{"compound": "anti-ThCr2Si2-type Gd₂BiO₂", "method": "HSE06 hybrid DFT", "calculated energy band gap [eV]": 0.00}
{"compound": "HfZr₃STe₇", "space_group": "P3m1", "system": "+0.8% biaxial strain in the (0001) plane", "method": "r²SCAN+D3(BJ)", "calculated energy band gap [eV]": 0.00}
{"compound": "Ba₄CaTe₅", "space_group": "R-3m", "system": "+3% biaxial strain in the (0001) plane", "method": "HSE06 hybrid DFT", "calculated energy band gap [eV]": 2.17}
{"compound": "Zn₃HgSe₂Te₂", "space_group": "Amm2", "method": "sX-LDA", "calculated energy band gap [eV]": 1.05}